Task: estimate the r²SCAN+rVV10 result for a shorted capacitor of polar (Pca21) Hf0.5Zr0.5O2 (001) between Si-ended CoSi2(001) electrodes (8 cation planes thick, ordered alloy, fluorite-type CoSi2 strained to fit the film, abrupt single-domain model, polarization counted from cubic fluorite, with 1/2 O added and 1/2 H added for each outermost cation at its top interface, polarized away from the top interface, planes counted from the interface that the polarization points away from) (remark: not checked against measurements; the electrode is strained by up to 5.1%; an electrode reconstructed).
Answer: mean cation Bader charge in cation plane 1 2.68 e, mean cation Bader charge in cation plane 2 2.67 e, mean cation Bader charge in cation plane 3 2.67 e, mean cation Bader charge in cation plane 4 2.67 e, mean cation Bader charge in cation plane 5 2.67 e and mean cation Bader charge in cation plane 6 2.67 e

Q: What does r²SCAN+rVV10 give for a short-circuited capacitor of (001)-oriented monoclinic HfO2 (space group P21/c) with (110)-oriented iridium electrodes (8 cation planes thick, clamped to the polar phase's lattice, twofold axis a along the polar phase's long axis, fcc Ir strained to fit the film, abrupt single-domain model, planes counted from an interface, mean of both sides) (remark: not checked against measurements)?
A: The mean cation Bader charge in cation plane 1 is 2.51 e, the mean cation Bader charge in cation plane 2 is 2.64 e, the mean cation Bader charge in cation plane 3 is 2.64 e and the mean cation Bader charge in cation plane 4 is 2.64 e.

Task: estimate the r²SCAN+rVV10 result for a shorted capacitor of wurtzite Al0.86B0.14N (0001) between N-ended VN(111) electrodes (8 cation planes thick, ordered alloy with zigzag chains of the rarer cation, rock-salt VN strained to fit the film, single domain, planes counted from the interface that the polarization points away from) (remark: not checked against measurements; an electrode reconstructed; an interface reacted).
Answer: mean cation Bader charge in cation plane 1 2.37 e, mean cation Bader charge in cation plane 2 2.37 e, mean cation Bader charge in cation plane 3 2.37 e, mean cation Bader charge in cation plane 4 2.37 e, mean cation Bader charge in cation plane 5 2.37 e and mean cation Bader charge in cation plane 6 2.37 e

Task: estimate the r²SCAN+rVV10 result for a wurtzite Al0.86B0.14N(0001) capacitor with Ti(0001) electrodes under short-circuit boundary conditions (8 cation planes thick, ordered alloy with zigzag chains of the rarer cation, hcp Ti strained to fit the film, single domain, planes counted from the interface that the polarization points away from) (remark: not checked against measurements; an electrode reconstructed; an interface reacted).
Answer: mean cation Bader charge in cation plane 1 1.94 e, mean cation Bader charge in cation plane 2 2.36 e, mean cation Bader charge in cation plane 3 2.36 e, mean cation Bader charge in cation plane 4 2.36 e, mean cation Bader charge in cation plane 5 2.36 e and mean cation Bader charge in cation plane 6 2.36 e

Task: estimate the r²SCAN+rVV10 result for a shorted capacitor of tetragonal (P4mm) PbZr0.5Ti0.5O3 (001) between Cr(001) electrodes (17 cation planes thick, ending in PbO, ordered alloy, bcc Cr strained to fit the film, abrupt single-domain model, planes counted from the interface that the polarization points away from) (remark: not checked against measurements).
Answer: mean cation Bader charge in cation plane 1 1.22 e, mean cation Bader charge in cation plane 2 2.44 e, mean cation Bader charge in cation plane 3 1.39 e, mean cation Bader charge in cation plane 4 2.45 e, mean cation Bader charge in cation plane 5 1.40 e and mean cation Bader charge in cation plane 6 2.45 e

Q: What does r²SCAN+rVV10 give for the TiN/Al0.67Sc0.33N/TiN stack in short circuit ((0001)-oriented wurtzite film, Ti-terminated (111) electrodes) (8 cation planes thick, ordered alloy with zigzag chains of the rarer cation, rock-salt TiN strained to fit the film, single domain, with 1/3 O added for each outermost cation at its top interface, polarized away from the top interface, planes counted from the interface that the polarization points away from) (remark: not checked against measurements; the electrode is strained by up to 5.6%; an interface reacted)?
A: The mean cation Bader charge in cation plane 1 is 2.12 e, the mean cation Bader charge in cation plane 2 is 2.20 e, the mean cation Bader charge in cation plane 3 is 2.23 e, the mean cation Bader charge in cation plane 4 is 2.22 e, the mean cation Bader charge in cation plane 5 is 2.22 e and the mean cation Bader charge in cation plane 6 is 2.22 e.

Task: estimate the r²SCAN+rVV10 result for a zero-bias junction of FE HfO2(001) (Pca2_1) with Ti-terminated TiN(111) on both sides (8 cation planes thick, rock-salt TiN strained to fit the film, abrupt single-domain model, polarization counted from cubic fluorite, with 1/2 O added for each outermost cation at its top interface, polarized away from the top interface, planes counted from the interface that the polarization points away from) (remark: not checked against measurements).
Answer: mean cation Bader charge in cation plane 1 2.51 e, mean cation Bader charge in cation plane 2 2.65 e, mean cation Bader charge in cation plane 3 2.65 e, mean cation Bader charge in cation plane 4 2.65 e, mean cation Bader charge in cation plane 5 2.65 e and mean cation Bader charge in cation plane 6 2.65 e

Task: estimate the r²SCAN+rVV10 result for a shorted capacitor of polar (Pca21) Hf0.5Zr0.5O2 (001) between Ta-ended TaN(111) electrodes (8 cation planes thick, ordered alloy, rock-salt TaN strained to fit the film, abrupt single-domain model, polarization counted from cubic fluorite, with 1/2 O removed and 1/2 N added for each outermost cation at its top interface, polarized away from the top interface, planes counted from the interface that the polarization points away from) (remark: not checked against measurements; an electrode reconstructed).
Answer: mean cation Bader charge in cation plane 1 2.44 e, mean cation Bader charge in cation plane 2 2.67 e, mean cation Bader charge in cation plane 3 2.67 e, mean cation Bader charge in cation plane 4 2.67 e, mean cation Bader charge in cation plane 5 2.67 e and mean cation Bader charge in cation plane 6 2.67 e

Q: What does r²SCAN+rVV10 give for a thin-film GaN(0001) capacitor (wurtzite phase, MoO2-terminated SrMoO3(001) electrodes, short-circuited) (8 cation planes thick, cubic perovskite SrMoO3 strained to fit the film, abrupt single-domain model, planes counted from the interface that the polarization points away from) (remark: not checked against measurements)?
A: The mean cation Bader charge in cation plane 1 is 1.60 e, the mean cation Bader charge in cation plane 2 is 1.62 e, the mean cation Bader charge in cation plane 3 is 1.62 e, the mean cation Bader charge in cation plane 4 is 1.62 e, the mean cation Bader charge in cation plane 5 is 1.62 e and the mean cation Bader charge in cation plane 6 is 1.62 e.

Q: What does r²SCAN+rVV10 give for a shorted capacitor of wurtzite AlN (0001) between W(110) electrodes (8 cation planes thick, bcc W strained to fit the film, abrupt single-domain model, polarized from bottom to top, with one N vacancy in the layer of cation plane 3 from the bottom, one per 42 Å², neutral cell, planes counted from the interface that the polarization points away from) (remark: not checked against measurements)?
A: The mean cation Bader charge in cation plane 1 is 2.39 e, the mean cation Bader charge in cation plane 2 is 2.36 e, the mean cation Bader charge in cation plane 3 is 2.09 e, the mean cation Bader charge in cation plane 4 is 2.39 e, the mean cation Bader charge in cation plane 5 is 2.39 e and the mean cation Bader charge in cation plane 6 is 2.39 e.

Task: estimate the r²SCAN+rVV10 result for a zero-bias junction of FE Hf0.5Zr0.5O2(001) (Pca2_1) with O-terminated IrO2(100) on both sides (6 cation planes thick, ordered alloy, rutile IrO2 strained to fit the film, abrupt single-domain model, polarization counted from cubic fluorite, polarity named as it started, planes counted from the interface that the polarization points away from) (remark: not checked against measurements; the film distorted out of its phase).
Answer: mean cation Bader charge in cation plane 1 2.65 e, mean cation Bader charge in cation plane 2 2.67 e, mean cation Bader charge in cation plane 3 2.67 e, mean cation Bader charge in cation plane 4 2.67 e, mean cation Bader charge in cation plane 5 2.66 e and mean cation Bader charge in cation plane 6 2.64 e

Q: What does r²SCAN+rVV10 give for a shorted capacitor of polar (Pca21) Hf0.5Zr0.5O2 (111) between Ru(0001) electrodes (6 cation planes thick, ordered alloy, hcp Ru strained to fit the film, abrupt single-domain model, polarization counted from cubic fluorite, with Pt in place of the metal of the electrode's first plane at its top interface, polarized toward the top interface, planes counted from the interface that the polarization points away from) (remark: not checked against measurements)?
A: The mean cation Bader charge in cation plane 1 is 2.57 e, the mean cation Bader charge in cation plane 2 is 2.67 e, the mean cation Bader charge in cation plane 3 is 2.67 e, the mean cation Bader charge in cation plane 4 is 2.67 e, the mean cation Bader charge in cation plane 5 is 2.67 e and the mean cation Bader charge in cation plane 6 is 2.58 e.

Q: What does r²SCAN+rVV10 give for a shorted capacitor of tetragonal (P4mm) PbZr0.5Ti0.5O3 (001) between Co-ended CoAl(001) electrodes (16 cation planes thick, ending in (Zr,Ti)O2 below and PbO above, ordered alloy, CsCl-type CoAl strained to fit the film, abrupt single-domain model, polarized away from the top interface, planes counted from the interface that the polarization points away from) (remark: not checked against measurements)?
A: The mean cation Bader charge in cation plane 1 is 1.31 e, the mean cation Bader charge in cation plane 2 is 2.46 e, the mean cation Bader charge in cation plane 3 is 1.40 e, the mean cation Bader charge in cation plane 4 is 2.46 e, the mean cation Bader charge in cation plane 5 is 1.40 e and the mean cation Bader charge in cation plane 6 is 2.46 e.

Q: What does r²SCAN+rVV10 give for a shorted capacitor of polar (Pca21) Hf0.5Zr0.5O2 (001) on Ti-ended TiN(111) and under Au(111) (8 cation planes thick, ordered alloy, rock-salt TiN and fcc Au strained to fit the film, abrupt single-domain model, polarization counted from cubic fluorite, polarized toward the top interface, planes counted from the interface that the polarization points away from) (remark: not checked against measurements; an electrode reconstructed)?
A: The mean cation Bader charge in cation plane 1 is 2.29 e, the mean cation Bader charge in cation plane 2 is 2.67 e, the mean cation Bader charge in cation plane 3 is 2.67 e, the mean cation Bader charge in cation plane 4 is 2.67 e, the mean cation Bader charge in cation plane 5 is 2.67 e and the mean cation Bader charge in cation plane 6 is 2.68 e.

Task: estimate the r²SCAN+rVV10 result for a tetragonal P4mm BaTiO3(001) ferroelectric capacitor with Pt(001) electrodes under short-circuit boundary conditions (17 cation planes thick, ending in BaO, fcc Pt strained to fit the film, abrupt single-domain model, with La in place of all the outermost cations at its top interface, polarized away from the top interface, reached by spontaneous reversal from the opposite polarity, planes counted from the interface that the polarization points away from) (remark: not checked against measurements).
Answer: mean cation Bader charge in cation plane 1 2.06 e, mean cation Bader charge in cation plane 2 2.29 e, mean cation Bader charge in cation plane 3 1.56 e, mean cation Bader charge in cation plane 4 2.29 e, mean cation Bader charge in cation plane 5 1.56 e and mean cation Bader charge in cation plane 6 2.28 e

Q: What does r²SCAN+rVV10 give for the short-circuited W(110)/Pca2_1-Hf0.5Zr0.5O2(001)/W(110) heterostructure (8 cation planes thick, ordered alloy, bcc W strained to fit the film, abrupt single-domain model, polarization counted from cubic fluorite, with Mo in place of the metal of the electrode's first plane at its top interface, polarized away from the top interface, planes counted from the interface that the polarization points away from) (remark: not checked against measurements)?
A: The mean cation Bader charge in cation plane 1 is 2.45 e, the mean cation Bader charge in cation plane 2 is 2.67 e, the mean cation Bader charge in cation plane 3 is 2.67 e, the mean cation Bader charge in cation plane 4 is 2.67 e, the mean cation Bader charge in cation plane 5 is 2.67 e and the mean cation Bader charge in cation plane 6 is 2.67 e.

Q: What does r²SCAN+rVV10 give for a wurtzite Al0.67Sc0.33N(0001) film sandwiched between two Mo(110) electrodes under short-circuit boundary conditions (8 cation planes thick, ordered alloy with zigzag chains of the rarer cation, bcc Mo strained to fit the film, abrupt single-domain model, with 1/3 N added for each outermost cation at its top interface, polarized away from the top interface, planes counted from the interface that the polarization points away from) (remark: not checked against measurements; an electrode reconstructed)?
A: The mean cation Bader charge in cation plane 1 is 2.19 e, the mean cation Bader charge in cation plane 2 is 2.23 e, the mean cation Bader charge in cation plane 3 is 2.23 e, the mean cation Bader charge in cation plane 4 is 2.23 e, the mean cation Bader charge in cation plane 5 is 2.23 e and the mean cation Bader charge in cation plane 6 is 2.23 e.